Calculated properties

With HSE06, we obtain for the Si–Y complex (SiLa–YLa) in hexagonal lanthanum sesquioxide (charge 0, spin 1/2, about Cs symmetry, nucleus: La with 7 O at 2.37 to 2.83 Å, 5.2 Å from the atom with the most spin) (remark: this charge is never the stable one; the isotropic part lacks core polarization) an isotropic ¹³⁹La hyperfine coupling a of -8.00 MHz and an axial ¹³⁹La hyperfine coupling b (A∥ = a + 2b) of 3.27 MHz.

Calculations on the F–La complex (FO–LaAl) in alpha-aluminum(III) oxide in R-3c, rhombohedral (charge 0, spin 1/2, about C1 symmetry, nucleus: La with 9 O at 2.15 to 3.05 Å and 1 F at 2.22 Å, part of the defect, 3.09 Å from the atom with the most spin) with PBEsol on HSE06 geometries (remark: this charge is never the stable one; the isotropic part lacks core polarization) yield an isotropic ¹³⁹La hyperfine coupling a of 364 MHz and an axial ¹³⁹La hyperfine coupling b (A∥ = a + 2b) of 37.3 MHz.